At the PBEsol+D3(BJ) level, orthorhombic CO2 (carbon dioxide) in #60 (at 3 GPa) (remark: doubtful) shows a reciprocal of the direction-averaged inverse hole effective mass of 2.507 m_0. At the r2SCAN level, tetragonal SiO2 (silica) in #87 (on the lattice of GeO2) (remark: doubtful) shows a reciprocal of the direction-averaged inverse hole effective mass of 4.321 m_0. At the r2SCAN level, rhombohedral lead indium tin oxide (PbIn2SnO6) in #148 (at 1.5 GPa) (remark: doubtful) shows a reciprocal of the direction-averaged inverse hole effective mass of 1.367 m_0. According to r2SCAN, monoclinic Ga2Al4N3P3 in #8 has a reciprocal of the direction-averaged inverse hole effective mass of 0.456 m_0. According to MGGAC, rhombohedral potassium cadmium tin iodide (K2CdSnI6) in #146 (-1% biaxial strain in the (0001) plane) has a reciprocal of the direction-averaged inverse hole effective mass of 0.809 m_0. At the PBEsol level, cubic Cs2SiH6 in #225 (-1% uniaxial strain along [001]) (remark: doubtful: two programs disagree under PBEsol) shows a reciprocal of the direction-averaged inverse hole effective mass of 1.615 m_0. According to rVV10, triclinic C8H9NSe in #2 (-0.75% biaxial strain in the (001) plane) (remark: doubtful) has a reciprocal of the direction-averaged inverse hole effective mass of 3.089 m_0. According to r2SCAN, LaSO in Cmce (-3.6% biaxial strain in the (010) plane, other dimensions held) (remark: doubtful) has a reciprocal of the direction-averaged inverse hole effective mass of 1.021 m_0. According to PBEsol+D3, orthorhombic CsRb3P2I10 in #25 has a reciprocal of the direction-averaged inverse hole effective mass of 1.803 m_0. According to LDA, urea phase IV (CH4N2O) (at 1 GPa) has a reciprocal of the direction-averaged inverse hole effective mass of 2.579 m_0. At the PBEsol level, monoclinic strontium calcium platinum oxide (SrCaPt2O6) in #12 shows a reciprocal of the direction-averaged inverse hole effective mass of 1.999 m_0, a polycrystalline shear modulus in the Voigt-Reuss-Hill approximation of 72.56 GPa, an E_VRH of 189.2 GPa, a polycrystalline Poisson's ratio ν (Hill average) of 0.304 and a polycrystalline longitudinal sound velocity of 5.456 km/s. According to PBEsol, orthorhombic potassium tin hafnium selenide (K2SnHfSe4) in #74 (remark: doubtful: the gap is so narrow that the bands may be inverted) has a reciprocal of the direction-averaged inverse hole effective mass of 0.246 m_0.